Task: estimate the r²SCAN+SOC result for Os-site Ag (Ag_Os) in Os2B3 (No. 194) (1 out of 16) (remark: doubtful: it includes the strain energy of another functional's geometry).
Answer: substitution energy 4.01 eV